Calculated properties

Formula & Case & Method & Remark & Bader effective charge of the B being attacked [e] & Bader charge of the leaving carbon [e] \\
\hline
amorphous SiBCN with 8% H (modelled as Si28B24N54C8H10) & reaction B-C + CH3OH → B-OCH3 + H-C of one molecule with one B-C bond, at one 1.53 Å bond picked for a low transition state, with the attacked B bonded to 2 N and 1 C, and the leaving C to 2 B and 2 Si at angles of 86°, 113° and 129° to the bond, before the molecule comes & r²SCAN+rVV10 & the glass is a bond-switching model & 2.16 & -2.67 \\